{"compound": "Zr2PdBi3", "space_group": "P-4m2, No. 115", "system": "in the Zr2PdSb3 lattice", "method": "PET-MAD-S 1.6 (machine-learned potential)", "remark": "without LO-TO splitting", "top zone-centre optical mode [cm-1]": 195}
{"compound": "IrCuAl2", "space_group": "P-6m2, No. 187", "method": "GGA-PBEsol", "remark": "without LO-TO splitting", "top zone-centre optical mode [cm-1]": 349}
{"compound": "LaCdAsO", "space_group": "P4/nmm, No. 129", "method": "r²SCAN", "remark": "without LO-TO splitting", "top zone-centre optical mode [cm-1]": 399}
{"compound": "CsLiSO4 (cesium lithium sulfate)", "space_group": "F-43m, No. 216", "system": "in the CsLiSeO4 lattice", "method": "r²SCAN", "remark": "without LO-TO splitting", "top zone-centre optical mode [cm-1]": 1078}
{"compound": "Ba2NF", "space_group": "R-3m, No. 166", "system": "biaxially strained by +1.6% in the (0001) plane", "method": "r²SCAN", "remark": "without LO-TO splitting", "top zone-centre optical mode [cm-1]": 375}
{"compound": "CaIrSn", "space_group": "P4/nmm", "system": "+1.5% biaxial strain in the (001) plane", "method": "PET-OMat-S (machine-learned potential)", "remark": "without LO-TO splitting", "top zone-centre optical mode [cm-1]": 206}
{"compound": "Nb4InGa", "space_group": "C2/m, No. 12", "method": "MACE-MPA-0 (machine-learned potential)", "remark": "without LO-TO splitting", "top zone-centre optical mode [cm-1]": 187}
{"compound": "NaICl2", "space_group": "R-3m, No. 166", "method": "PET-OMat-S (machine-learned potential)", "remark": "without LO-TO splitting", "top zone-centre optical mode [cm-1]": 242}
{"compound": "ScHfCo4", "space_group": "F-43m, No. 216", "method": "PET-OMat-S (machine-learned potential)", "remark": "without LO-TO splitting", "top zone-centre optical mode [cm-1]": 315}
{"compound": "VMoIrRh", "space_group": "Pmmm, No. 47", "method": "HSEsol", "remark": "without LO-TO splitting", "top zone-centre optical mode [cm-1]": 243}
{"compound": "B2 cobalt aluminide", "system": "biaxially strained by +3% in the (111) plane", "method": "GGA-PBEsol", "remark": "without LO-TO splitting", "top zone-centre optical mode [cm-1]": 353}
{"compound": "Hf2NbAu", "space_group": "P4/mmm, No. 123", "method": "r²SCAN", "remark": "without LO-TO splitting", "top zone-centre optical mode [cm-1]": 195}